Computed values

| formula | case | method | remark | ²H quadrupole coupling constant C_Q [MHz] | EFG asymmetry parameter η |
|---|---|---|---|---|---|
| low-density amorphous structure of InGaZnO4 at 5.24 grams per cubic centimetre | H atom (neighbours In at 1.87 Å (which has 4 O), In at 1.90 Å (4 O); nearest O at 2.68 and 2.70 Å) at an O vacancy holding one H (charge +1; as H on metal; the missing O was bonded to 2 In and 1 Ga; nearest metals In at 2.0 Å, Ga at 2.0 Å, In at 2.1 Å, Ga at 3.0 Å and In at 3.5 Å) | LAK on r2SCAN geometries | such values missed their lab check, which had only other elements; a learned potential made the glass | 0.062 | 0.28 |